First-principles data

## Y4Si3Ge in Cm
WC results
remark: doubtful: it includes the strain energy of another functional's geometry
excess enthalpy over a mechanical mixture of Cmcm YSi and Cmcm YGe: 4.340 meV/atom